At the transition-state theory on r2SCAN+rVV10 level, the reaction [C4H9S]* + Mo(NtBu)2(NMe2)2 → NMe2* + [C4H9S]Mo(NtBu)2(NMe2) (Mo(NtBu)2(NMe2)2 = bis(tert-butylimido)bis(dimethylamido)molybdenum) at a full inhibitor layer of butanethiol (bound by BuSH → C4H9S* + ½ H2; 5.6 per nm²) on clean TiN(100) (surface cell area 1.78 nm², p = 10 Pa) (remark: not checked against measurements; from a constrained structure, not a true saddle; the reference layer relaxed to a lower form; with estimated vibrations) shows a log10 of the attempt frequency for reaction from the adsorbed state in s⁻¹ at 250 °C of 8.6 and a base-10 logarithm of the unimolecular rate constant from the adsorbed state in s⁻¹ at 250 °C of -69.9.
At the transition-state theory on r2SCAN+rVV10 level, the reaction Ru(cymene)(chd·H)* + H2 → RuH(cymene)(chd·H)* + H* (with that H on an atom that held the fragment) on methylated amorphous SiO2 (a model of SiOCH), with 2.8 Si-CH3 and 1.4 OH per nm², carrying the product of O-H* + Ru(cymene)(chd) → O-Ru(cymene)(chd·H)* (1.45 nm² cell, gas at 10 Pa) (remark: not checked against measurements; a lower path may exist; one patch of a glass that a learned potential made; the slab may have a lower form; with estimated vibrations) shows a log10 of the attempt frequency for reaction from the adsorbed state in s⁻¹ at 250 °C of 11.6 and a base-10 logarithm of the unimolecular rate constant from the adsorbed state in s⁻¹ at 250 °C of 0.9.
According to transition-state theory on r2SCAN+rVV10, the reaction Ru(EtCp)(NC4H4) → Ru(EtCp)* + NC4H4* (Ru(EtCp)(NC4H4) = (ethylcyclopentadienyl)(pyrrolyl)ruthenium) at a full inhibitor layer of butanethiol (bound by BuSH → C4H9S* + ½ H2; 5.7 per nm²), less one molecule per cell, on bare Ru(0001) (1.57 nm² cell, gas at 10 Pa) (remark: not checked against measurements; an unconfirmed saddle; the inhibitors move aside, over an unknown barrier; the top may be a constrained point on the way into the layer; with estimated vibrations) has a log10 of the attempt frequency for reaction from the adsorbed state in s⁻¹ at 250 °C of 12.9 and a base-10 logarithm of the unimolecular rate constant from the adsorbed state in s⁻¹ at 250 °C of -12.3.
At the transition-state theory on r2SCAN+rVV10 level, the reaction [C6H6N]* + CoCp2 → C5H5* + [C6H6N]Co(C5H5) (CoCp2 = bis(cyclopentadienyl)cobalt) at a full inhibitor layer of aniline (bound by aniline → C6H6N* + ½ H2; 5.4 per nm²), less one molecule per cell, on bare Cu(111) (1.48 nm² cell, gas at 10 Pa) (remark: not checked against measurements; a lower path may exist; an inhibitor lifts off the surface, over an unknown barrier; from a constrained structure, not a true saddle; with estimated vibrations) shows a log10 of the attempt frequency for reaction from the adsorbed state in s⁻¹ at 250 °C of 11.2 and a base-10 logarithm of the unimolecular rate constant from the adsorbed state in s⁻¹ at 250 °C of -22.6.
According to transition-state theory on r2SCAN+rVV10, the reaction Ru(dmbd)(CO)3 → RuC9H10O3(NH2)* (in which the surface's Si-N bond parts, with what it took from the surface in brackets; Ru(dmbd)(CO)3 = tricarbonyl(2,3-dimethylbutadiene)ruthenium) at a full inhibitor layer of acetylacetone (enol) (bound by Hacac + NH2* → C5H7O2* + NH3; 3.4 per nm²), less one molecule per cell, on amorphous Si₃N₄ with 4.3 NH₂ and 4.3 NH per 100 Å² of surface (surface cell area 1.16 nm², p = 10 Pa) (remark: not checked against measurements; its edge-sharing tetrahedra may be unusually reactive; one patch of a glass that a learned potential made; the slab has a lower form; with estimated vibrations) has a log10 of the attempt frequency for reaction from the adsorbed state in s⁻¹ at 250 °C of 11.3 and a base-10 logarithm of the unimolecular rate constant from the adsorbed state in s⁻¹ at 250 °C of -5.5.
At the transition-state theory on r2SCAN+rVV10 level, the reaction Ru(tmm)(CO)3 → C7H5O3Ru* + H* (by C-H scission; Ru(tmm)(CO)3 = tricarbonyl(trimethylenemethane)ruthenium) at a full inhibitor layer of butanal (bound by butanal → C4H7O* + ½ H2; 4.0 per nm²) on clean (110) surface of tungsten (surface cell area 1.48 nm², p = 10 Pa) (remark: not checked against measurements; an unconfirmed saddle; the inhibitors move aside, over an unknown barrier; with estimated vibrations) shows a log10 of the attempt frequency for reaction from the adsorbed state in s⁻¹ at 250 °C of 10.3 and a base-10 logarithm of the unimolecular rate constant from the adsorbed state in s⁻¹ at 250 °C of -7.0.
According to transition-state theory on r2SCAN+rVV10, the reaction SiMe3(NMe2) → SiMe3* + NMe2* (with further changes of bonds; SiMe3(NMe2) = (dimethylamino)trimethylsilane) on amorphous HfO₂ with 6.7 OH/nm² (surface cell area 1.19 nm², p = 10 Pa) (remark: this method missed its lab check on sticking probabilities; one patch of a glass that a learned potential made; with estimated vibrations) has a log10 of the attempt frequency for reaction from the adsorbed state in s⁻¹ at 250 °C of 11.8 and a base-10 logarithm of the unimolecular rate constant from the adsorbed state in s⁻¹ at 250 °C of -2.1.
At the transition-state theory on r2SCAN+rVV10 level, the reaction C3H9OSi* + H2 → C3H10OSi + H* at a full inhibitor layer of (dimethylamino)trimethylsilane (bound by SiMe3(NMe2) + H* → SiC3H9* + C2H7N; 2.7 per nm²) on amorphous WO₃ with an OH density of 4.1 nm⁻², as a model of native W oxide (surface cell area 1.46 nm², p = 10 Pa) (remark: this method missed its lab check on layers' densities and losses; one patch of a glass that a learned potential made; with estimated vibrations) shows a log10 of the attempt frequency for reaction from the adsorbed state in s⁻¹ at 250 °C of 10.1 and a base-10 logarithm of the unimolecular rate constant from the adsorbed state in s⁻¹ at 250 °C of -12.1.
According to transition-state theory on r2SCAN+rVV10, the reaction O-[C4H12NSi]* + MoCp2H2 → O-MoH(C5H5)2* + [C4H12NSi]H (MoCp2H2 = bis(cyclopentadienyl)dihydridomolybdenum) at a full inhibitor layer of bis(dimethylamino)dimethylsilane (bound by SiMe2(NMe2)2 + H* → SiC4H12N* + C2H7N; 1.8 per nm²) on amorphous Al₂O₃ with 7.2 OH/nm² (surface cell area 1.11 nm², p = 10 Pa) (remark: not checked against measurements; from a constrained structure, not a true saddle; one patch of a glass that a learned potential made; the slab has a lower form; the true top may be higher; with estimated vibrations) has a log10 of the attempt frequency for reaction from the adsorbed state in s⁻¹ at 250 °C of 12.3 and a base-10 logarithm of the unimolecular rate constant from the adsorbed state in s⁻¹ at 250 °C of -15.0.
At the transition-state theory on r2SCAN+rVV10 level, the reaction SiMe3(NHSiMe3) → hmds* + H* (by N-H scission; SiMe3(NHSiMe3) = hexamethyldisilazane) on clean (110) surface of molybdenum (surface cell area 1.12 nm², p = 10 Pa) (remark: this method missed its lab check on sticking probabilities; with estimated vibrations) shows a log10 of the attempt frequency for reaction from the adsorbed state in s⁻¹ at 250 °C of 13.5 and a base-10 logarithm of the unimolecular rate constant from the adsorbed state in s⁻¹ at 250 °C of 6.8.
According to transition-state theory on r2SCAN+rVV10, the reaction [C5H7O2]* + MoO2Cl2 → Cl* + [C5H7O2]MoO2Cl* at a full inhibitor layer of acetylacetone (enol) (bound by Hacac + OH* → C5H7O2* + H2O; 3.0 per nm²) on monoclinic ZrO₂(1̄11), hydroxylated (4.5 bridging OH per nm²) (surface cell area 1.33 nm², p = 10 Pa) (remark: not checked against measurements; an unconfirmed saddle; with estimated vibrations) has a log10 of the attempt frequency for reaction from the adsorbed state in s⁻¹ at 400 °C of 13.2 and a base-10 logarithm of the unimolecular rate constant from the adsorbed state in s⁻¹ at 400 °C of 5.2.
At the transition-state theory on r2SCAN+rVV10 level, the reaction O-H* + MoO2Cl2 → O-MoO2Cl* + HCl at a full inhibitor layer of butylphosphonic acid (bound by BuPO3H2 + OH* → PC4H10O3* + H2O; 3.4 per nm²) on amorphous TiO₂ with 4.1 OH/nm² (surface cell area 1.46 nm², p = 10 Pa) (remark: not checked against measurements; a higher saddle may lie on the way; an unconfirmed saddle; one patch of a glass that a learned potential made; with estimated vibrations) shows a log10 of the attempt frequency for reaction from the adsorbed state in s⁻¹ at 400 °C of 13.2 and a base-10 logarithm of the unimolecular rate constant from the adsorbed state in s⁻¹ at 400 °C of -8.5.
At the transition-state theory on r2SCAN+rVV10 level, the reaction O-[C4H12NSi]* + HfCl4 → O-HfCl3* + [C4H12NSi]Cl at a full inhibitor layer of bis(dimethylamino)dimethylsilane (bound by SiMe2(NMe2)2 + H* → SiC4H12N* + C2H7N; 3.1 per nm²) on amorphous Ta₂O₅ with 4.7 OH/nm² (surface cell area 1.27 nm², p = 10 Pa) (remark: not checked against measurements; one patch of a glass that a learned potential made; the slab has a lower form; with estimated vibrations) shows a log10 of the attempt frequency for reaction from the adsorbed state in s⁻¹ at 250 °C of 10.8 and a base-10 logarithm of the unimolecular rate constant from the adsorbed state in s⁻¹ at 250 °C of -4.3.